compound  space group  system  theory  remark  result  experiment
RuAl  P4/mmm, tetragonal  -  r²SCAN  doubtful: two programs disagree under PBEsol  refractive index at 589 nm 0.987; refractive index at 193 nm 2.236  -
GePb2Te3  P-3m1, trigonal  -  HSE06  -  lattice constant a 4.461 Å; lattice constant c 11.05 Å; density 7.584 g/cm³; mean distance to the nearest neighbour 3.132 Å; shortest distance from Pb to its first shell of neighbours 3.231 Å; longest distance from Pb to its first shell of neighbours 3.245 Å  -
ZnGa2SnN4  I-4, tetragonal  -  PBEsol  -  lowest optical phonon at the zone centre (negative if imaginary) 155.4 cm⁻¹  -
CuAu-type CuInSe2  -  -  r²SCAN  -  theoretical band gap 0.00 eV  CuInSe2 (chalcopyrite, I-42d): band gap 1.05 eV (p-type)
Rh4IrAl5  P4/mmm, tetragonal  -  r²SCAN  -  phonon-limited resistivity at 300 K 5.3 μΩ cm  -
Co2SbAsS2  P21, monoclinic  +2% [001] uniaxial strain  HSE06  -  theoretical smallest direct gap 1.796 eV; energy relative to the unstrained cell 5.419 meV/atom; uniaxial stress, positive in tension 5.543 GPa  -
LuHfGe4  Pm, monoclinic  -  PET-OMAD-S (machine-learned potential)  -  volume 18.4 Å³ per atom  -
Cu2As  Fm-3m, cubic  in the Rh2As lattice  r²SCAN  -  lowest optical phonon at the zone centre (negative if imaginary) 122.4 cm⁻¹; electron-phonon coupling constant λ 0.461; electrons' mean free path at 300 K 7.919 nm  -
Nb3W  Pm-3n, cubic  +1.12% [001]/[110] shear strain  PBEsol  -  lowest optical phonon at the zone centre (negative if imaginary) 102.1 cm⁻¹  -
Zr2Ag3Ge  Pmm2, orthorhombic  in the Zr2Zn3Ge lattice  MACE-MPA-0 (machine-learned potential)  -  lowest optical phonon at the zone centre (negative if imaginary) -54.78 cm⁻¹  -
AgCoPd2As2  P-4m2  on the lattice of RhCoPd2As2  r2SCAN+rVV10  -  density of states within about 0.2 eV of the Fermi level 0.433 states/eV per atom; spin polarisation near the Fermi level 24.25 %; largest spin moment on one atom 1.435 μB  -
ScPt8  I4/mmm, tetragonal  -  r²SCAN  -  formation energy -0.52 eV per atom  -